DFT results

## monoclinic BaTiS$_{4}$ (space group C2/c), (0 0 1) facet, 11.1 Å film
DFT-HSE06 results
electron affinity: 3.62 eV

## orthorhombic dibarium silicide (space group Pnma), (0 0 1) facet, 10.0 Å film
vdW-DF3-opt1 results
electron affinity: 2.24 eV

## rhombohedral copper aluminum diselenide (space group R3m), (11-20) facet, 11.9 Å film
DFT-PBEsol results
electron affinity: 4.37 eV

## monoclinic Cd$_{2}$HgSe$_{2}$Te (space group Cm), (0 1 0) facet, 6.6 Å film
DFT-r2SCAN results
electron affinity: 4.07 eV